Simulation summary

The Hf$_{\mathrm{C}}$ defect in C (carbon) (Fd$\bar{3}$m, No. 227) (in its lowest form at each charge) was studied in HSE06, where its change in formation energy at a hydrostatic volume change of -1.5% (charge +1, Fermi level at the valence band top) equals 691 meV, its change in formation energy at a hydrostatic volume change of +1.5% (charge +1, Fermi level at the valence band top) equals -675 meV, its change in formation energy at -2% biaxial strain in the (001) plane in the most favourable orientation (charge +1, Fermi level at the valence band top) equals 1686 meV, its change in formation energy at +2% biaxial strain in the (001) plane in the most favourable orientation (charge +1, Fermi level at the valence band top) equals -1421 meV, its change in formation energy at -1% strain under uniaxial stress along [110] in the most favourable orientation (charge +1, Fermi level at the valence band top) equals 299 meV and its change in formation energy at +1% strain under uniaxial stress along [110] in the most favourable orientation (charge +1, Fermi level at the valence band top) equals -508 meV.
Within HSE06, S on O's site next to a vacancy of O in monoclinic HfO2 (P21/c) (in its lowest form at each charge) (remark: the supercell may bias an open shell's anisotropy; not checked against measurements) is found to have a change in formation energy at a hydrostatic volume change of -1.5% (charge +1, Fermi level at the valence band top) of 43 meV, a change in formation energy at a hydrostatic volume change of +1.5% (charge +1, Fermi level at the valence band top) of -73 meV, a change in formation energy at -2% biaxial strain in the (001) plane (charge +1, Fermi level at the valence band top) of 350 meV, a change in formation energy at +2% biaxial strain in the (001) plane (charge +1, Fermi level at the valence band top) of -411 meV, a change in formation energy at -1% strain under uniaxial stress along [100] (charge +1, Fermi level at the valence band top) of 12 meV and a change in formation energy at +1% strain under uniaxial stress along [100] (charge +1, Fermi level at the valence band top) of -24 meV.
Within HSE06, a nearest-neighbor In$_{\mathrm{Si}}$–S$_{\mathrm{Si}}$ pair in Si (elemental silicon) (in its lowest form at each charge) is found to have a change in formation energy at a hydrostatic volume change of -1.5% (charge +1, Fermi level at the valence band top) of 97 meV, a change in formation energy at a hydrostatic volume change of +1.5% (charge +1, Fermi level at the valence band top) of -97 meV, a change in formation energy at -2% biaxial strain in the (001) plane in the most favourable orientation (charge +1, Fermi level at the valence band top) of 242 meV, a change in formation energy at +2% biaxial strain in the (001) plane in the most favourable orientation (charge +1, Fermi level at the valence band top) of -10 meV, a change in formation energy at -1% strain under uniaxial stress along [110] in the most favourable orientation (charge +1, Fermi level at the valence band top) of 108 meV and a change in formation energy at +1% strain under uniaxial stress along [110] in the most favourable orientation (charge +1, Fermi level at the valence band top) of -2 meV.
A nearest-neighbor F$_{\mathrm{O}}$–F$_{\mathrm{O}}$ pair in theta-aluminum(III) oxide (in its lowest form at each charge) was studied in HSE06 (remark: not checked against measurements), where its change in formation energy at a hydrostatic volume change of -1.5% (charge 0) equals 115 meV, its change in formation energy at a hydrostatic volume change of +1.5% (charge 0) equals -117 meV, its change in formation energy at -2% biaxial strain in the (001) plane (charge 0) equals 219 meV, its change in formation energy at +2% biaxial strain in the (001) plane (charge 0) equals -243 meV, its change in formation energy at -1% strain under uniaxial stress along [100] (charge 0) equals 23 meV and its change in formation energy at +1% strain under uniaxial stress along [100] (charge 0) equals -18 meV.
Within HSE06, a nearest-neighbor N$_{\mathrm{O}}$–Sn$_{\mathrm{Ga}}$ pair in beta-gallium sesquioxide (in its lowest form at each charge) (remark: not checked against measurements) is found to have a change in formation energy at a hydrostatic volume change of -1.5% (charge 0) of 153 meV, a change in formation energy at a hydrostatic volume change of +1.5% (charge 0) of -147 meV, a change in formation energy at -2% biaxial strain in the (001) plane (charge 0) of 313 meV, a change in formation energy at +2% biaxial strain in the (001) plane (charge 0) of -291 meV, a change in formation energy at -1% strain under uniaxial stress along [100] (charge 0) of 41 meV and a change in formation energy at +1% strain under uniaxial stress along [100] (charge 0) of -39 meV.
A nearest-neighbor Sc$_{\mathrm{Ga}}$–Vac$_{\mathrm{N}}$ pair in GaN (gallium mononitride) (in its lowest form at each charge) was studied in HSE06 (remark: the spin is unsure; not checked against measurements), where its change in formation energy at a hydrostatic volume change of -1.5% (charge -1, Fermi level at the valence band top) equals 61 meV, its change in formation energy at a hydrostatic volume change of +1.5% (charge -1, Fermi level at the valence band top) equals -72 meV, its change in formation energy at -2% biaxial strain in the (001) plane (charge -1, Fermi level at the valence band top) equals -12 meV, its change in formation energy at -1% strain under uniaxial stress along [100] in the most favourable orientation (charge -1, Fermi level at the valence band top) equals -50 meV and its change in formation energy at +1% strain under uniaxial stress along [100] in the most favourable orientation (charge -1, Fermi level at the valence band top) equals -79 meV.
Within HSE06, a nearest-neighbor Al$_{\mathrm{Hf}}$–W$_{\mathrm{Hf}}$ pair in ordered Hf$_{0.5}$Zr$_{0.5}$O$_2$ (Pc, No. 7) (an ordered alloy, in its lowest form at each charge) (remark: not checked against measurements) is found to have a change in formation energy at a hydrostatic volume change of -1.5% (charge +1, Fermi level at the valence band top) of -165 meV, a change in formation energy at a hydrostatic volume change of +1.5% (charge +1, Fermi level at the valence band top) of 122 meV, a change in formation energy at -2% biaxial strain in the (001) plane (charge +1, Fermi level at the valence band top) of -300 meV, a change in formation energy at -1% strain under uniaxial stress along [100] (charge +1, Fermi level at the valence band top) of 37 meV and a change in formation energy at +1% strain under uniaxial stress along [100] (charge +1, Fermi level at the valence band top) of -68 meV.
A nearest-neighbor Be$_{\mathrm{Si}}$–Be$_{\mathrm{Si}}$ pair in 4H-carborundum (in its lowest form at each charge) was studied in HSE06 (remark: the pair may not be bound; not checked against measurements), where its change in formation energy at a hydrostatic volume change of -1.5% (charge -2, Fermi level at the valence band top) equals -20 meV, its change in formation energy at a hydrostatic volume change of +1.5% (charge -2, Fermi level at the valence band top) equals 8 meV, its change in formation energy at -2% biaxial strain in the (001) plane (charge -2, Fermi level at the valence band top) equals -356 meV, its change in formation energy at +2% biaxial strain in the (001) plane (charge -2, Fermi level at the valence band top) equals -155 meV, its change in formation energy at -1% strain under uniaxial stress along [100] in the most favourable orientation (charge -2, Fermi level at the valence band top) equals -238 meV and its change in formation energy at +1% strain under uniaxial stress along [100] in the most favourable orientation (charge -2, Fermi level at the valence band top) equals -106 meV.
A nearest-neighbor Ga$_{\mathrm{Sn}}$–Nb$_{\mathrm{Sn}}$ pair in cassiterite (tin(IV) oxide) (in its lowest form at each charge) was studied in HSE06 (remark: the supercell may bias an open shell's anisotropy; not checked against measurements), where its change in formation energy at a hydrostatic volume change of -1.5% (charge +1, Fermi level at the valence band top) equals -102 meV, its change in formation energy at a hydrostatic volume change of +1.5% (charge +1, Fermi level at the valence band top) equals 89 meV, its change in formation energy at -2% biaxial strain in the (001) plane (charge +1, Fermi level at the valence band top) equals -139 meV, its change in formation energy at +2% biaxial strain in the (001) plane (charge +1, Fermi level at the valence band top) equals 80 meV, its change in formation energy at -1% strain under uniaxial stress along [100] (charge +1, Fermi level at the valence band top) equals -15 meV and its change in formation energy at +1% strain under uniaxial stress along [100] (charge +1, Fermi level at the valence band top) equals 9 meV.
A nearest-neighbor Ge$_{\mathrm{La}}$–Hf$_{\mathrm{La}}$ pair in A-lanthanum sesquioxide (in its lowest form at each charge) was studied in HSE06 (remark: not checked against measurements), where its change in formation energy at a hydrostatic volume change of -1.5% (charge +2, Fermi level at the valence band top) equals -55 meV, its change in formation energy at a hydrostatic volume change of +1.5% (charge +2, Fermi level at the valence band top) equals 27 meV, its change in formation energy at -2% biaxial strain in the (001) plane (charge +2, Fermi level at the valence band top) equals -723 meV, its change in formation energy at +2% biaxial strain in the (001) plane (charge +2, Fermi level at the valence band top) equals 683 meV, its change in formation energy at -1% strain under uniaxial stress along [100] in the most favourable orientation (charge +2, Fermi level at the valence band top) equals 3 meV and its change in formation energy at +1% strain under uniaxial stress along [100] in the most favourable orientation (charge +2, Fermi level at the valence band top) equals 78 meV.
A nearest-neighbor C$_{\mathrm{N}}$–C$_{\mathrm{N}}$ pair in AlN (aluminium nitride) (in its lowest form at each charge) was studied in HSE06 (remark: not checked against measurements), where its change in formation energy at a hydrostatic volume change of -1.5% (charge -1, Fermi level at the valence band top) equals 154 meV, its change in formation energy at a hydrostatic volume change of +1.5% (charge -1, Fermi level at the valence band top) equals -153 meV, its change in formation energy at -2% biaxial strain in the (001) plane (charge -1, Fermi level at the valence band top) equals 604 meV, its change in formation energy at +2% biaxial strain in the (001) plane (charge -1, Fermi level at the valence band top) equals -614 meV, its change in formation energy at -1% strain under uniaxial stress along [100] in the most favourable orientation (charge -1, Fermi level at the valence band top) equals 108 meV and its change in formation energy at +1% strain under uniaxial stress along [100] in the most favourable orientation (charge -1, Fermi level at the valence band top) equals -119 meV.
A nearest-neighbor Ca$_{\mathrm{Y}}$–Vac$_{\mathrm{O}}$ pair in cubic yttrium sesquioxide (Ia$\bar{3}$, No. 206) (in its lowest form at each charge) was studied in HSE06 (remark: the supercell may bias an open shell's anisotropy; not checked against measurements), where its change in formation energy at a hydrostatic volume change of -1.5% (charge 0) equals 32 meV, its change in formation energy at a hydrostatic volume change of +1.5% (charge 0) equals -41 meV, its change in formation energy at -2% biaxial strain in the (001) plane in the most favourable orientation (charge 0) equals 15 meV, its change in formation energy at +2% biaxial strain in the (001) plane in the most favourable orientation (charge 0) equals -88 meV, its change in formation energy at -1% strain under uniaxial stress along [110] in the most favourable orientation (charge 0) equals 2 meV and its change in formation energy at +1% strain under uniaxial stress along [110] in the most favourable orientation (charge 0) equals -17 meV.